Q: What does r²SCAN+rVV10 give for tris(cyclopentadienyl)lanthanum adsorbed on a full inhibitor layer of (dimethylamino)trimethylsilane (bound by SiMe3(NMe2) + H* → SiC3H9* + C2H7N; 2.8 per nm²), less one molecule per cell, on a-SiO₂ with an OH site density of 4.1 sites/nm² (1.45 nm² supercell) (remark: one patch of a glass that a learned potential made; the slab has a lower form)?
A: The shortest distance from the molecule's La to the surface's O is 3.18 Å, the height of the precursor's La above the undisturbed layer's top heavy atom is 0.6 Å and the net Bader charge of the adsorbed molecule is 0.02 e.